Simulation summary

According to one-shot HSE06 on r²SCAN+rVV10 orbitals and geometries, a free-standing ZrO2 slab (parent phase: monoclinic P21/c, orientation: (-101), cation layers: 8) (with 3 NH in place of 3 O per face in a 35 Å² surface unit cell) (remark: not checked against measurements) has a specific surface energy (mean of both faces, relative to the crystal and free NH3 and H2O at 0 K) of 2.63 J m⁻², a relative energy (references: monoclinic P21/c bulk, free NH3 and free H2O, 0 K) of 725.1 meV per cation and a total-energy change per substitution of NH for O on the bare film, with uptake of NH3 and release of H2O (negative when energetically favoured) of 0.927 eV.
According to one-shot HSE06 on r²SCAN+rVV10 orbitals and geometries, a free-standing (010) film of 6 cation layers cut from polar orthorhombic (Pca21) Hf0.5Zr0.5O2 (polar axis c, Hf and Zr in alternate planes, with 1 HF taken up on each face per 27 Å² cell) (remark: not checked against measurements) has a specific surface energy (mean of both faces, relative to the crystal and free HF at 0 K) of 0.48 J m⁻², a formation energy relative to monoclinic P21/c bulk and gas-phase HF at 0 K of 198.1 meV per cation, a parent-crystal ΔE vs. bulk monoclinic (P21/c) of 66.1 meV per cation and a ΔE_ads per HF vs. the bare slab (exothermic if negative) of -2.247 eV.